Computed values

Calculations on Mn4AsTe2 in I4/mmm with r²SCAN yield a formation energy of -0.4 eV/atom.

With r²SCAN, we obtain for ScW4C5 in P63/mmc a formation energy of -0.3 eV/atom.

With r²SCAN, we obtain for Ta2MoSi6 in C222 a formation energy of -0.4 eV/atom.

Calculations on Ba5In2Se8 in Fmm2 with r²SCAN yield a formation energy of -1.8 eV/atom.

Calculations on CuOsF6 in P-1 with r²SCAN+U yield a formation energy of -1.9 eV/atom.

Calculations on TiNbMn2Co4 in P4/mmm with r²SCAN yield a formation energy of -0.3 eV/atom.

With HSE06, we obtain for Ba2SiO3(TeO3) in P212121 a formation energy of -2.5 eV/atom.

Calculations on ordered In0.5Al0.5Te in R3m with r²SCAN+rVV10 yield a formation energy of -0.4 eV/atom.

Calculations on K2Nb2MoSi6N12 in P-62m with r²SCAN yield a formation energy of -1.1 eV/atom.

Calculations on CoAl2 in Fm-3m with PBEsol yield a formation energy of -0.3 eV/atom.

Calculations on Hf3SnO8 in P-43m with PBEsol yield a formation energy of -3.1 eV/atom.

With r²SCAN, we obtain for Pd5SnSi in P4/mmm a formation energy of -0.6 eV/atom.

In the lab, KOH (P21/m) shows a formation enthalpy of -425.85 kJ/mol (298 K). With r²SCAN+rVV10, we obtain for KOH in Cmc21 a formation energy of -1.5 eV/atom.

Calculations on Mg6Cu2Zn in Immm with r²SCAN yield a formation energy of -0.1 eV/atom.

Calculations on AuMo3Te3 in P63/m with r²SCAN+rVV10 yield a formation energy of -0.1 eV/atom.

Calculations on ordered CaSn0.5Ge0.5Te2 in Cm with r²SCAN+rVV10 yield a formation energy of -1.0 eV/atom.

Calculations on Li15Al2N2 in P3m1 (ISPIN = 1) with r²SCAN yield a formation energy of -0.3 eV/atom.

With r²SCAN, we obtain for CsTl3Sn4S6 in P21 a formation energy of -0.6 eV/atom.

With r²SCAN, we obtain for B9C7N8 in R3m a formation energy of -0.9 eV/atom.

Calculations on MoFe5Al2 in R-3m with revTPSS yield a formation energy of -0.2 eV/atom.

Calculations on CsBaSb in Pnma with r²SCAN+rVV10 yield a formation energy of -1.0 eV/atom.

With HSE06+D3, we obtain for PF3 in P213 a formation energy of -2.4 eV/atom.

Calculations on PtTe4 in R-3m with r²SCAN+D4 yield a formation energy of -0.1 eV/atom.

With r²SCAN, we obtain for Mg2Ti3Rh2AuIn3 in I-4m2 a formation energy of -0.4 eV/atom.

With r²SCAN, we obtain for YHf3C4 in Pm-3m a formation energy of -0.8 eV/atom.

With r²SCAN+U, we obtain for RaNiO3 in P63/mmc a formation energy of -1.8 eV/atom.

With r²SCAN+rVV10, we obtain for InGeP in Pmn21 a formation energy of -0.2 eV/atom.

With r²SCAN+rVV10, we obtain for TiSnCl6 in R-3 a formation energy of -1.6 eV/atom.

Calculations on MnTaO4 in Cmmm with r²SCAN yield a formation energy of -2.7 eV/atom.

With r²SCAN, we obtain for Ag2CdSiO4 in I-4 a formation energy of -1.5 eV/atom.

Experiment gives VO(PO4) (phase not stated) a formation enthalpy of -1658.5 kJ/mol (298 K). Calculations on αII-VO(PO4) with r²SCAN+U yield a formation energy of -2.4 eV/atom.

With r²SCAN+rVV10, we obtain for Bi4Te in P-3m1 a formation energy of -0.1 eV/atom.